DFT results

BaFe3Ti4O12 [Im-3] was studied in r2SCAN+U, where its theoretical energy gap equals 1.49 eV.